La2MgAu3Zn4 (P-4m2, #115) by r²SCAN -> stiffness matrix element C11 96.5 GPa, stiffness matrix element C12 71.4 GPa, stiffness matrix element C13 75.8 GPa, stiffness matrix element C33 108 GPa, stiffness matrix element C44 35.2 GPa, stiffness matrix element C66 17.8 GPa
Ba2Ge3Si (Fmmm, #69) by r²SCAN (remark: elastically unstable) -> stiffness matrix element C11 43.2 GPa, stiffness matrix element C12 27.8 GPa, stiffness matrix element C13 38.2 GPa, stiffness matrix element C22 72.3 GPa, stiffness matrix element C23 27.7 GPa, stiffness matrix element C33 52.6 GPa
CuZnP2O7 (P-1, #2) by r²SCAN -> stiffness matrix element C45 5.7 GPa, stiffness matrix element C46 8.4 GPa, stiffness matrix element C56 3.5 GPa
high-pressure monoclinic niobium trisulphide by r2SCAN+rVV10 -> stiffness matrix element C11 59.8 GPa, stiffness matrix element C12 19.8 GPa, stiffness matrix element C13 22.9 GPa, stiffness matrix element C22 200 GPa, stiffness matrix element C23 22.9 GPa, stiffness matrix element C33 82.3 GPa
HfZr5Rh6 (C2/m, #12) by r²SCAN -> stiffness matrix element C44 80.2 GPa, stiffness matrix element C55 45.7 GPa, stiffness matrix element C66 85.3 GPa, stiffness matrix element C15 11.0 GPa, stiffness matrix element C25 -3.5 GPa, stiffness matrix element C35 -6.5 GPa
BaAu2Bi4 (P4_2/mnm, #136) by r2SCAN+rVV10 -> stiffness matrix element C11 72.5 GPa, stiffness matrix element C12 55.3 GPa, stiffness matrix element C13 48.6 GPa, stiffness matrix element C33 79.7 GPa, stiffness matrix element C44 20.5 GPa, stiffness matrix element C66 11.5 GPa
CaGe(BO3)2 (C2/c) by r²SCAN -> stiffness matrix element C44 65.1 GPa, stiffness matrix element C55 71.6 GPa, stiffness matrix element C66 113 GPa, stiffness matrix element C15 51.5 GPa, stiffness matrix element C25 20.5 GPa, stiffness matrix element C35 21.0 GPa
MgHfPtGa (F-43m, #216) by r²SCAN -> stiffness matrix element C11 153 GPa, stiffness matrix element C12 122 GPa, stiffness matrix element C44 64.8 GPa